Simulation summary

crystal, space group, functional, remark, highest zone-center phonon [cm⁻¹], measured
Ni2GeSi, Pmn21, DFT-PBE, without LO-TO splitting, 378, -
MgCdZnO₃, "P3m1, no. 156", MACE-MPA-0 (machine-learned potential), without LO-TO splitting, 558, -
NiAgCu₄, "Cm, no. 8", EAM (force field), doubtful: it relaxed to a cell whose proportions differ from the given one's by over 8%; without LO-TO splitting, 244, -
TiVSi₄, "F222, no. 22", SevenNet-0 (machine-learned potential), without LO-TO splitting, 349, -
GeSi4C, P3m1, PET-OMat-S (machine-learned potential), without LO-TO splitting, 723, -
ZrTiNbN₃, "Imm2, no. 44", SevenNet-0 (machine-learned potential), without LO-TO splitting, 462, -
MgCd₄SSe₄, "Imm2, no. 44", DFT-PBEsol, without LO-TO splitting, 328, -
yttrium niobate, "P2₁, no. 4", DFT-PBE, without LO-TO splitting, 734, "YNbO4 (M fergusonite (monoclinic), C2/c): highest zone-centre phonon = 832 cm⁻¹ (Raman-active modes only, Raman spectroscopy)"